{"formula": "CuHfGeAs", "sg": "P4/nmm", "case": "(112) face", "xc": "r2SCAN meta-GGA", "E_surf [J/m²]": 1.23}